DFT results

formula  space group  case  functional  remark  result
H2SO4-mediated Si–O bond scission in the SiO2 model cluster Si(OSiH3)2F-OSiH3 in water  -  3 further explicit waters, etchant at 1 mol/L, its parts already together, associative path  ωB97M-V/SMD//B3LYP-D4  this method missed its lab check  ΔG of the reactant complex vs. separated reactants (25 °C) 31.3 kJ/mol; Gibbs free energy of the first transition state (Si-O bond formation) relative to the separated reactants at 25 °C 61.9 kJ/mol; ΔG(INT1, adduct) at 25 °C relative to separated reactants 58.2 kJ/mol; free energy of intermediate 2 (an adduct) with respect to the isolated reactants at 25 °C 75.4 kJ/mol; G(product complex) − G(separated reactants) at 25 °C 45.1 kJ/mol
Sn_S defect in a free-standing 1T-HfS2 monolayer  -  -  r²SCAN+rVV10 with spin–orbit coupling  a shallow level, mostly set by the cell's size; depends on the cell's size; such values missed their lab check  ε(2+/+) − E_v 0.98 eV; E_c − ε(2+/+) 0.58 eV; absolute (+2/+1) transition level (vacuum level = 0) -5.66 eV
reaction MoOF3(g) → MoF3(g) + O(g)  -  -  CCSD(T)//ωB97X-D3(BJ)  not checked against measurements; some of this molecule's thresholds have a large triples correction  BDE at 0 K 6.06 eV
an extra Cu atom in amorphous GeSe  -  charge +1, Fermi level at mid-gap, mean over cells' lowest sites  r2SCAN  not checked against measurements; a learned potential made the glass  heat of solution relative to bulk Cu 0.04 eV; solution energy with a gas-phase Cu atom as reference -3.86 eV
(101) surface of α-cristobalite SiO2 with a single-silanol density of 4.9 nm⁻²  -  Si atom (in C4H15HfN2O3Si; bonded to H, O and 2 N) of the adsorbed product of the step Hf-O-H* + SiH(NMe2)3 → Hf-O-SiH(NMe2)2* + HNMe2 (earlier: HfCl4 binds at O-H and loses Cl as HCl, then H2O replaces the grafted group's Cl with OH, releasing HCl (three times)), coverage 0.61 per nm²  r²SCAN ΔSCF on r²SCAN+rVV10 geometries  not checked against measurements; the product may have lower forms  core-level Si 2p3/2 binding-energy shift (relative to Si bonded to H and 3 N in gaseous SiH(NMe2)3) 0.99 eV; initial-state part of the Si 2p3/2 shift (relative to Si bonded to H and 3 N in gaseous SiH(NMe2)3) 1.48 eV; final-state (screening) part of the Si 2p3/2 shift (relative to Si bonded to H and 3 N in gaseous SiH(NMe2)3) -0.49 eV
CF3COOH adsorbed on bare NiAl(110)  -  coverage 1.08 per nm², intact  r²SCAN+rVV10  -  slab deformation energy 0.29 eV; distortion energy of the adsorbate, E_dist,ads 3.48 eV; interaction energy between the distorted adsorbate and distorted surface -5.15 eV; dispersion component of the adsorption energy from the nonlocal correlation functional -0.38 eV
β-Si3N4  P63/m  O on N's site, 2c (on the threefold axis) N site, charge +1, no free-carrier scattering, 1e20 defects/cm³  HSE06 (partly with r²SCAN force constants) + T-matrix and Boltzmann transport  the same calculation in r2SCAN missed its lab check on dopants that give free carriers; the defect's scattering is probably a little low; this method makes the pure crystal's conductivity far too high  mean inverse phonon lifetime at 2 THz from defect-induced force-constant changes alone 0.019 ns⁻¹; mean inverse phonon lifetime at 3 THz from defect-induced force-constant changes alone 0.34 ns⁻¹; mean inverse phonon lifetime at 4 THz from defect-induced force-constant changes alone 0.31 ns⁻¹; mean inverse phonon lifetime at 6 THz from defect-induced force-constant changes alone 3.6 ns⁻¹; mean inverse phonon lifetime at 8 THz from defect-induced force-constant changes alone 13 ns⁻¹; mean inverse phonon lifetime at 12 THz from defect-induced force-constant changes alone 19 ns⁻¹
(0001)-oriented α-Al2O3 with a hydroxylated surface (15.3 bridging OH sites/nm²)  -  band of the bend of OH bonded to two Al (mixed with the bend of OH bonded to two Al and Hf; the lower in wavenumber of 2 such; one mode per cell) at the reacting site after the step O-H* + HfCl4 → O-HfCl3* + HCl, 1.4 nm² cell  r²SCAN+rVV10  the product may have lower forms  proportion of the band due to the named motion 67 %